Within r²SCAN, AlIr2Cu21 (P2/m) is found to have a calculated band gap of 0.00 eV. Within evGW@r²SCAN, aluminum monoselenide (#58) is found to have a calculated band gap of 2.82 eV. rhombohedral AlBiO₃ (#161) (+2% biaxial strain in the (10-10) plane, other dimensions held) was studied in r²SCAN, where its calculated band gap equals 3.36 eV. Within HSE06, Pt (Fm-3m) (-2.4% uniaxial strain along [001]) is found to have a calculated band gap of 0.00 eV. Experiment gives unstrained Pt (Fm-3m) a band gap of 0 eV (a metal, no gap). Within DD-r²SCANH, C22H24O4 (P-1) is found to have a calculated band gap of 5.16 eV. C₆Br₄F₈N₂O₆ (#2) was studied in vdW-DF, where its calculated band gap equals 2.66 eV. Within PBEsol+DMFT, VMoW₂Te₈ (#156) (+1.5% biaxial strain in the (0001) plane, other dimensions held) is found to have a calculated band gap of 0.00 eV. CH₇N₇O₄ (#7) (-2% biaxial strain in the (001) plane) was studied in HISS, where its calculated band gap equals 4.23 eV. Within HSE06, magnesium pyrovanadate (#2) (+1% uniaxial strain along [010]) is found to have a calculated band gap of 4.58 eV. Within GW (G0W0 from r²SCAN), GeI₃ (#148) (-3% biaxial strain in the (10-10) plane) is found to have a calculated band gap of 3.73 eV. Au₃Y₂Si (#25) (+0.5% biaxial strain in the (100) plane) was studied in r²SCAN, where its calculated band gap equals 0.00 eV. Within HSE06, Al₄In₂As₅Sb (#156) (on the lattice of In2Al4P5Sb) is found to have a calculated band gap of 1.21 eV. Within HSE06+D3(BJ), SbO₂IF₈ (#14) (at 2 GPa) is found to have a calculated band gap of 4.97 eV. Within HSEsol, dizirconium carbide (#164) (on the lattice of Ti2C) is found to have a calculated band gap of 0.00 eV. Within rSCAN, AlB2-type niobium diboride (#191) (+1.2% biaxial strain in the (10-10) plane) is found to have a calculated band gap of 0.00 eV. Experiment gives unstrained NbB2 (AlB2 type, P6/mmm) a band gap of 0 eV (a metal, no gap). Within AM05, NbZrRuN₂ (#160) (-2% uniaxial strain along [0001]) is found to have a calculated band gap of 0.00 eV. Within HSE06, AlCr₃Mn₂S₈ (#166) is found to have a calculated band gap of 1.90 eV. Au6Ga (R-3) (at 5 GPa) was studied in r²SCAN, where its calculated band gap equals 0.00 eV. Ag2CdSiTe4 (I-42m) was studied in PBE0, where its calculated band gap equals 1.66 eV. Within r²SCAN, KCsTeF₆ (#149) (+3.6% shear strain between [0001] and [11-20]) is found to have a calculated band gap of 4.51 eV. WK₄O₅ (#79) (+2% biaxial strain in the (110) plane, other dimensions held) was studied in r²SCAN-L, where its calculated band gap equals 3.18 eV. Pt₆MnTa (#123) was studied in GGA-PBEsol, where its calculated band gap equals 0.00 eV. Within r²SCAN, GaAlZnLaGe (#99) is found to have a calculated band gap of 0.00 eV. Within DSH, xenon (#229) (at 4.5 GPa) is found to have a calculated band gap of 9.16 eV. Experiment gives Xe (solid, Fm-3m) at ambient pressure a band gap of 9.33 eV.